Computed values

Ga-Zn-O in the amorphous phase (Ga:Zn at. ratio 2:1), Zn atom (neighbours O at 1.92, 1.95, 2.05 and 2.15 Å; nearest metal Ga at 2.95 Å; 5.34 Å from the defect) at an O vacancy holding one H (charge 0; as H on metal; the missing O was bonded to 3 Ga; nearest metals Ga at 2.2 Å, Ga at 2.3 Å, Ga at 2.4 Å, Ga at 2.7 Å and Zn at 3.0 Å)
functional: r²SCAN
remark: not checked against measurements; a learned potential made the glass; the isotropic part lacks core polarization; this form is never the stable one in HSE06
isotropic ⁶⁷Zn hyperfine coupling: 7.4 MHz
principal ⁶⁷Zn hyperfine value (smallest in size): 7.1 MHz
principal ⁶⁷Zn hyperfine value (middle in size): 7.3 MHz
principal ⁶⁷Zn hyperfine value (largest in size): 7.7 MHz

amorphous In-Ga-Zn oxide (In:Ga:Zn = 1:1:4), Zn atom (neighbours O at 1.95, 1.97, 2.04 and 2.05 Å; nearest metal Zn at 2.84 Å; 6.15 Å from the defect) at an O vacancy holding one H (charge 0; as H on metal; the missing O was bonded to 1 In and 2 Zn; nearest metals Zn at 1.8 Å, Zn at 1.9 Å, In at 2.5 Å, Zn at 2.8 Å and In at 3.0 Å)
functional: r²SCAN
remark: not checked against measurements; a learned potential made the glass; the isotropic part lacks core polarization; this form is never the stable one in HSE06
isotropic ⁶⁷Zn hyperfine coupling: 7.6 MHz
principal ⁶⁷Zn hyperfine value (smallest in size): 7.0 MHz
principal ⁶⁷Zn hyperfine value (middle in size): 7.1 MHz
principal ⁶⁷Zn hyperfine value (largest in size): 8.7 MHz

InGaZnO4 (amorphous), Zn atom (neighbours O at 1.93, 2.04 and 2.04 Å; H at 1.69 Å; nearest metal Zn at 2.70 Å; 1.69 Å from the defect) at an O vacancy holding one H (charge 0; as H on metal; the missing O was bonded to 1 Ga and 3 Zn; nearest metals Zn at 1.7 Å, Zn at 1.9 Å, Ga at 2.1 Å, Zn at 2.2 Å and In at 3.4 Å)
functional: r²SCAN
remark: not checked against measurements; a learned potential made the glass; it may ionize in a larger cell; the isotropic part lacks core polarization; this form is never the stable one in HSE06
isotropic ⁶⁷Zn hyperfine coupling: -17.3 MHz
principal ⁶⁷Zn hyperfine value (smallest in size): -8.0 MHz
principal ⁶⁷Zn hyperfine value (middle in size): -17.6 MHz
principal ⁶⁷Zn hyperfine value (largest in size): -26.2 MHz

amorphous 5:1:6 indium-gallium-zinc oxide, Zn atom (neighbours O at 1.88, 1.94 and 1.96 Å; nearest metal Zn at 2.86 Å; 1.74 Å from the defect) at an O vacancy with one H 4.0 Å away (charge 0; as H on metal; the missing O was bonded to 4 Zn; the metals nearest to the vacant site are Zn at 1.7 Å, Zn at 1.9 Å, Zn at 2.0 Å, In at 2.5 Å and Zn at 3.2 Å)
functional: HSE06 on r²SCAN geometries
remark: not checked against measurements; a learned potential made the glass; it may ionize in a larger cell; the isotropic part lacks core polarization; this form is never the stable one in HSE06
isotropic ⁶⁷Zn hyperfine coupling: 137 MHz
principal ⁶⁷Zn hyperfine value (smallest in size): 128 MHz
principal ⁶⁷Zn hyperfine value (middle in size): 131 MHz
principal ⁶⁷Zn hyperfine value (largest in size): 153 MHz

amorphous In-Zn oxide (In:Zn = 1:5), Zn atom (neighbours O at 1.93, 2.02 and 2.02 Å; H at 1.67 Å; nearest metal Zn at 2.70 Å; 1.67 Å from the defect) at an O vacancy holding one H (charge 0; as H on metal; the missing O was bonded to 2 In and 1 Zn; nearest metals Zn at 2.0 Å, In at 2.1 Å, In at 2.6 Å, Zn at 2.8 Å and Zn at 3.0 Å)
functional: LAK on r²SCAN geometries
remark: not checked against measurements; a learned potential made the glass; it may ionize in a larger cell; the isotropic part lacks core polarization; this form is never the stable one in HSE06
isotropic ⁶⁷Zn hyperfine coupling: 91.0 MHz
principal ⁶⁷Zn hyperfine value (smallest in size): 86.0 MHz
principal ⁶⁷Zn hyperfine value (middle in size): 87.0 MHz
principal ⁶⁷Zn hyperfine value (largest in size): 100 MHz

amorphous In-Zn oxide (In:Zn = 1:1), Zn atom (neighbours O at 1.93 and 1.95 Å; nearest metal Zn at 2.69 Å; 3.19 Å from the defect) with the most spin in its sphere at an O vacancy holding one H (charge 0; as H on metal; the missing O was bonded to 1 In and 2 Zn; nearest metals Zn at 1.8 Å, Zn at 1.9 Å, In at 2.7 Å, Zn at 3.2 Å and Zn at 3.7 Å)
functional: HSE06 on r²SCAN geometries
remark: not checked against measurements; a learned potential made the glass; the isotropic part lacks core polarization; this form is never the stable one in HSE06
isotropic ⁶⁷Zn hyperfine coupling: 660 MHz
principal ⁶⁷Zn hyperfine value (smallest in size): 648 MHz
principal ⁶⁷Zn hyperfine value (middle in size): 649 MHz
principal ⁶⁷Zn hyperfine value (largest in size): 682 MHz

amorphous 1:1:2 indium-gallium-zinc oxide, Zn atom (neighbours O at 1.94, 2.01, 2.04 and 2.07 Å; nearest metal Zn at 2.89 Å; 5.28 Å from the defect) at an O vacancy (charge +1; the missing O was bonded to 2 Ga and 1 Zn; nearest metals Ga at 1.9 Å, Zn at 2.3 Å, Ga at 2.4 Å, Zn at 3.1 Å and Ga at 3.5 Å)
functional: LAK on r²SCAN geometries
remark: not checked against measurements; a learned potential made the glass; the isotropic part lacks core polarization; this form is never the stable one in HSE06
isotropic ⁶⁷Zn hyperfine coupling: 24.5 MHz
principal ⁶⁷Zn hyperfine value (smallest in size): 23.3 MHz
principal ⁶⁷Zn hyperfine value (middle in size): 23.9 MHz
principal ⁶⁷Zn hyperfine value (largest in size): 26.2 MHz

Ga-Zn-O in the amorphous phase (Ga:Zn at. ratio 1:1), Zn atom (neighbours O at 1.92, 1.98, 1.99 and 1.99 Å; nearest metal Zn at 2.97 Å; 4.12 Å from the defect) at an O vacancy holding one H (charge 0; as H on metal; the missing O was bonded to 2 Ga and 1 Zn; nearest metals Ga at 1.9 Å, Ga at 2.0 Å, Zn at 3.4 Å, Ga at 3.7 Å and Ga at 3.7 Å)
functional: HSE06 on r²SCAN geometries
remark: not checked against measurements; a learned potential made the glass; the isotropic part lacks core polarization; this form is never the stable one in HSE06
isotropic ⁶⁷Zn hyperfine coupling: 7.8 MHz
principal ⁶⁷Zn hyperfine value (smallest in size): 7.5 MHz
principal ⁶⁷Zn hyperfine value (middle in size): 7.7 MHz
principal ⁶⁷Zn hyperfine value (largest in size): 8.3 MHz

Ga-Zn-O in the amorphous phase (Ga:Zn at. ratio 1:5), Zn atom (neighbours O at 1.89 and 1.97 Å; H at 1.58 Å; nearest metal Zn at 3.16 Å; 1.58 Å from the defect) at an O vacancy with one H 2.4 Å away (charge 0; as H on metal; the missing O was bonded to 1 Ga and 3 Zn; the metals nearest to the vacant site are Ga at 1.7 Å, Zn at 2.1 Å, Zn at 2.1 Å, Zn at 2.5 Å and Ga at 3.2 Å)
functional: r²SCAN
remark: not checked against measurements; a learned potential made the glass; the isotropic part lacks core polarization; this form is never the stable one in HSE06
isotropic ⁶⁷Zn hyperfine coupling: -11.2 MHz
principal ⁶⁷Zn hyperfine value (smallest in size): -4.8 MHz
principal ⁶⁷Zn hyperfine value (middle in size): -13.7 MHz
principal ⁶⁷Zn hyperfine value (largest in size): -15.1 MHz

amorphous 5:1:3 indium-gallium-zinc oxide, Zn atom (neighbours O at 1.91, 1.98, 1.99 and 2.32 Å; nearest metal Ga at 2.91 Å; 4.74 Å from the defect) at an O vacancy with one H 2.4 Å away (charge 0; as H on metal; the missing O was bonded to 2 In, 1 Ga and 1 Zn; the metals nearest to the vacant site are In at 2.0 Å, In at 2.0 Å, In at 2.6 Å, In at 3.3 Å and Ga at 3.5 Å)
functional: r²SCAN
remark: not checked against measurements; a learned potential made the glass; the structure isn't a minimum in HSE06; it may ionize in a larger cell; the isotropic part lacks core polarization; this form is never the stable one in HSE06
isotropic ⁶⁷Zn hyperfine coupling: 40.6 MHz
principal ⁶⁷Zn hyperfine value (smallest in size): 40.0 MHz
principal ⁶⁷Zn hyperfine value (middle in size): 40.0 MHz
principal ⁶⁷Zn hyperfine value (largest in size): 41.7 MHz

amorphous 1:4:1 indium-gallium-zinc oxide, Zn atom (neighbours O at 1.92, 1.98 and 2.03 Å; nearest metal Ga at 2.62 Å; 2.28 Å from the defect) at an O vacancy holding one H (charge 0; as H on metal; the missing O was bonded to 1 In, 1 Ga and 1 Zn; nearest metals Zn at 2.3 Å, Ga at 2.4 Å, In at 2.6 Å, Ga at 2.9 Å and Zn at 3.1 Å)
functional: r²SCAN
remark: not checked against measurements; a learned potential made the glass; the isotropic part lacks core polarization; this form is never the stable one in HSE06
isotropic ⁶⁷Zn hyperfine coupling: 204 MHz
principal ⁶⁷Zn hyperfine value (smallest in size): 194 MHz
principal ⁶⁷Zn hyperfine value (middle in size): 197 MHz
principal ⁶⁷Zn hyperfine value (largest in size): 223 MHz